Calculated properties

Q: What does DFT-r2SCAN give for hexagonal PtAlO2 in No. 194?
A: The hyperbolic bandwidth is 1.48 eV, the chroma C* is 8, the lightness in CIE L*a*b* colour space is 62, the a* is 8, the yellowness (b*) is -1 and the lowest plasma energy Ep over electric-field directions is 0.49 eV.